{"formula": "ZnPbSe2", "sg": "P4mm", "xc": "DFT (PBE)", "computed bandgap energy [eV]": 0.00}
{"formula": "BaSnHf2O6", "sg": "Pmm2", "case": "+1.6% biaxial strain parallel to (001)", "xc": "PBE0@PBE", "computed bandgap energy [eV]": 4.74}
{"formula": "paraelectric LiNbO3", "sg": "R-3c", "case": "at 6 GPa", "xc": "HSE06@PBE", "computed bandgap energy [eV]": 4.62, "experiment": "LiNbO3 (ferroelectric, R3c) at ambient pressure: optical gap = 3.78 eV (direct, optical absorption)"}
{"formula": "AuI", "sg": "P42/ncm", "xc": "SCAN", "computed bandgap energy [eV]": 1.38}
{"formula": "WRu", "sg": "Imma", "xc": "DFT (PBEsol)", "computed bandgap energy [eV]": 0.00, "experiment": "WRu (phase not stated): band gap = 0 eV (a metal, no gap)"}
{"formula": "GaBAsSb", "sg": "R3m", "xc": "hybrid DFT (HSE06)", "computed bandgap energy [eV]": 0.00}
{"formula": "CdMnSe2", "sg": "P3m1", "xc": "HSE03", "remark": "not the ground state", "computed bandgap energy [eV]": 1.37}
{"formula": "Nb3Pb", "sg": "Pm-3n", "case": "same cell size and shape as Nb3Al", "xc": "DFT (r2SCAN)", "computed bandgap energy [eV]": 0.00, "experiment": "unstrained Nb3Pb (A15, Pm-3n): band gap = 0 eV (a metal, no gap)"}